formula, symmetry, case, theory, result
MgHg2, I4/mmm, -, r²SCAN, shear modulus of elasticity 12 GPa; modulus of elasticity 33 GPa
Cs3VTe4, Pnma, -, HSE06, calculated band gap E_g 1.73 eV
BaAgCuSiTe4, I-4, (211) surface, r²SCAN, surface energy 0.29 J/m^2
IrGa2, Fm-3m, -, r2SCAN+rVV10, a-axis plasma energy ħω_p 7.74 eV; plasma frequency along the b axis 7.74 eV; plasma energy along the c direction 7.74 eV; intraband plasma frequency maximised over crystal directions 7.74 eV